Calculations on ordered Ta0.5Nb0.5OBr2I (Cm) (under uniaxial strain of +1.6% in the [001] direction) with r²SCAN+D3(BJ) yield a strain energy of 0.359 meV atom⁻¹ and an applied uniaxial stress (σ > 0 for tension) of 0.245 GPa.